Computed values

| crystal | symmetry | system | functional | electronic DOS in a window of about ±0.4 eV centered on the Fermi energy [states/eV per atom] |
|---|---|---|---|---|
| Ni2AgTe3 | P-3m1 | - | LDA | 0.408 |
| triclinic Ba8AuN2 | P-1, #2 | phosphorus atom occupying a nitrogen lattice site, 1 out of 6 | HSE06 | 0.742 |